DFT results

Within HSE06, Cr5MgTe8 (F-43m) is found to have a largest spin moment on one atom of 3.927 μB.